Computed values

- amorphous SiO2 with 4.1 × 10¹⁴ F atoms/cm², etch step (*O)2SiF2 + HF(g) + HF(g) → (*O)SiF3 + *OH + HF(g) (HF breaking the Si-O back bond, with a second HF as the proton's relay; once the site has reacted with 1 HF), at the silicon atom that originally has 1.56 and 1.57 Å Si-F bonds and 1.60 and 1.60 Å Si-O bonds, losing the 1.60 Å bond, 1.45 nm² per cell: r2SCAN+rVV10 (remark: one patch of a glass that a learned potential made; one site of one small amorphous model; the surface is metastable, as it has a lower form; charges from the smooth valence density) atoms-in-molecules charge on the reacting silicon atom in the transition structure 3.28 e, atoms-in-molecules charge on the reacting oxygen atom in the transition structure -1.56 e